Computed values

hexagonal BABF (BaAl(BO3)F2) [P6_3/m]
functional: r2SCAN+rVV10
enthalpy of formation: -3.5 eV per atom